Hg4SeTe3 (R-3m, No. 166) | OFR2 (remark: doubtful) | DOS near E_F (about ±0.2 eV) 0.527 states/eV per atom
SrCu2S2 (P-3m1) | r²SCAN | calculated energy band gap 1.35 eV
Mg4Ag5PdSn2 (Cm, No. 8) | BEEF-vdW (remark: doubtful: it includes the strain energy of another functional's geometry) | formation energy referenced to the P-3m1 phases of Mg2Pd3Sn and Mg2Ag3Sn -7.549 meV per atom
Sn4STe3 (R-3m), +1% uniaxial strain along [11-20] | PET-OMAD-S (machine-learned potential) (remark: without LO-TO splitting) | top zone-centre optical mode 179 1/cm
AgMnInS3 (P1, No. 1), ε_biax = +2% in the (001) plane | GW (G0W0 from r2SCAN) | calculated energy band gap 1.49 eV
AuInTe4 (C2/m, No. 12) | GGA-PBEsol | atomic volume 27.5 Å³/atom
ZrTi2Se6 (P-3m1), -3.6% uniaxial strain along [1-100], other dimensions held | HSE06+D3(BJ) | calculated energy band gap 0.00 eV
Ga2Al3As5 (R3m, No. 160) | TPSS | directional harmonic mean hole mass ⟨1/m_h*⟩⁻¹ 0.188 m_0
Ti2NiAl8 (P4/mmm, No. 123) | MACE-MPA-0 (machine-learned potential) | lowest ω_opt(Γ) (< 0 if imaginary) 124.5 1/cm
Ge5SSe3Te (R3m, No. 160), at 1.5 GPa | r²SCAN (remark: without LO-TO splitting) | top zone-centre optical mode 253 1/cm
MgScNi (I4mm, No. 107) | WC | DOS near E_F (about ±0.2 eV) 0.620 states/eV per atom | ⟨v_F⟩ 4.352 10⁵ m/s
In2Ga3AlSb6 (Pmm2, No. 25) | r²SCAN | mass density 5.344 g cm⁻³ | mean distance to the closest neighbouring atom 2.693 Å | lattice parameter a 4.437 Å | cell parameter along the b axis 13.33 Å | unit cell dimension c 6.287 Å | mean distance between the antimony site and the 4 closest atoms 2.721 Å